Simulation summary

At the r2SCAN+U level, Sr4Y2Cu4Fe2O15 in Fmmm (remark: has imaginary modes) shows a most imaginary phonon frequency of -97 cm-1.

At the r2SCAN meta-GGA level, strontium gallium tantalate in #225 (remark: has imaginary modes) shows a most imaginary phonon frequency of -95 cm-1 and a highest phonon frequency of 870 cm-1.

According to r2SCAN meta-GGA, CaAg2SiF8 in #10 (remark: has imaginary modes) has a most imaginary phonon frequency of -95 cm-1, a highest phonon frequency of 828 cm-1 and a highest longitudinal phonon frequency at gamma of 828 cm-1.

According to r2SCAN meta-GGA, Mg2ZrTiN4 in #10 (remark: has imaginary modes) has a most imaginary phonon frequency of -189 cm-1 and a highest phonon frequency of 709 cm-1.

At the r2SCAN+rVV10 level, ordered HgTe0.75S0.25 in #115 (remark: has imaginary modes) shows a most imaginary phonon frequency of -14 cm-1.

At the r2SCAN+rVV10 level, CsPuCl6 in #163 (remark: has imaginary modes) shows a most imaginary phonon frequency of -32 cm-1 and a highest phonon frequency of 331 cm-1.

According to r2SCAN meta-GGA, SnP3O9 in P312 (remark: has imaginary modes) has a most imaginary phonon frequency of -33 cm-1 and a highest phonon frequency of 1356 cm-1.

At the r2SCAN+U level, tetragonal bismuth iron oxide (remark: has imaginary modes) shows a most imaginary phonon frequency of -71 cm-1, a highest phonon frequency of 715 cm-1 and a highest longitudinal phonon frequency at gamma of 699 cm-1.

At the r2SCAN+U level, Sr4Mn3Ge3O15 in #176 (remark: has imaginary modes) shows a most imaginary phonon frequency of -373 cm-1.

According to r2SCAN meta-GGA, SrNb2V2O11 in #166 (remark: has imaginary modes) has a most imaginary phonon frequency of -69 cm-1, a highest phonon frequency of 1029 cm-1 and a highest longitudinal phonon frequency at gamma of 1029 cm-1.

At the r2SCAN meta-GGA level, Ba3NpF10 in #63 (remark: has imaginary modes) shows a most imaginary phonon frequency of -50 cm-1, a highest phonon frequency of 532 cm-1 and a highest longitudinal phonon frequency at gamma of 532 cm-1.

According to r2SCAN meta-GGA, BiP5 in #11 (remark: has imaginary modes) has a most imaginary phonon frequency of -42 cm-1.

According to r2SCAN meta-GGA, BaLa2CuO5 in I4/mcm (remark: has imaginary modes) has a most imaginary phonon frequency of -245 cm-1 and a highest phonon frequency of 638 cm-1.

According to r2SCAN meta-GGA, BaSrInNbO6 in #216 (remark: has imaginary modes) has a most imaginary phonon frequency of -123 cm-1 and a highest phonon frequency of 826 cm-1.

At the r2SCAN+rVV10 level, RbGaCl4 in Pnma (remark: has imaginary modes) shows a most imaginary phonon frequency of -27 cm-1, a highest phonon frequency of 410 cm-1 and a highest longitudinal phonon frequency at gamma of 410 cm-1.

At the r2SCAN+rVV10 level, SnSe5 in #12 (remark: has imaginary modes) shows a most imaginary phonon frequency of -48 cm-1, a highest phonon frequency of 270 cm-1 and a highest longitudinal phonon frequency at gamma of 270 cm-1.